Calculated properties

scalar-relativistic CCSD(T) run on isolated neutral Kr–Rh atom pair, lowest electronic state found, head-on collision, by centre-of-mass energy (remark: not checked against measurements; a point of its curve is missing) finished: distance of closest approach at 1 eV = 2.075 Å
scalar-relativistic MP2 run on an isolated pair of neutral Ta and Pb atoms, lowest electronic state found, head-on collision, by centre-of-mass energy (remark: not checked against measurements; lacks spin-orbit coupling, which matters here; less sure, as one determinant describes the pair poorly) finished: distance of closest approach at 30 eV = 1.573 Å
scalar-relativistic CCSD(T) run on an isolated pair of neutral Tc and Pb atoms, lowest electronic state found, head-on collision, by centre-of-mass energy (remark: not checked against measurements) finished: distance of closest approach at 300 eV = 0.997 Å, distance of closest approach at 1000 eV = 0.748 Å, distance of closest approach at 3000 eV = 0.548 Å
scalar-relativistic LDA run on isolated neutral Tc–Re atom pair, lowest electronic state found, head-on collision, by centre-of-mass energy (remark: not checked against measurements; lacks spin-orbit coupling, which matters here) finished: distance of closest approach at 1 eV = 1.601 Å, distance of closest approach at 3 eV = 1.566 Å, distance of closest approach at 10 eV = 1.482 Å, distance of closest approach at 30 eV = 1.347 Å, distance of closest approach at 100 eV = 1.146 Å